Q: What does r²SCAN+rVV10 give for Ti5Te4 (#87)?
A: The density of electronic states g(E) within roughly 0.2 eV on either side of the Fermi level is 0.717 states/eV per atom.